Simulation summary

LAK on r²SCAN geometries predicts that an O atom (bonded to 2 In and 1 Ga; 3.68 Å from the defect) at an O vacancy (charge +2; the missing O was bonded to 2 In and 1 Ga; nearest metals Ga at 2.0 Å, In at 2.5 Å, In at 3.0 Å, In at 3.2 Å and Ga at 3.4 Å) in amorphous indium gallium oxide with an atomic In:Ga ratio of 3:1 (remark: such values missed their lab check; a learned potential made the glass; includes a lasting rearrangement of the glass) has a C_Q(¹⁷O) of 5.09 MHz.